DFT results

Mn substituting for Al at the Σ7 (321)[-111] symmetric tilt grain boundary in CsCl-type NiAl (one solute atom per 0.92 nm²) was studied in PBEsol (remark: not checked against measurements), where its energy change on moving the solute from a substitutional site in bulk NiAl to the most stable segregation site equals -0.10 eV.